Compound & Space group & Method & m(Co) [μ_B] \\
\hline
LaCo2As2 & I4/mmm & DFT-r2SCAN & 1.04 \\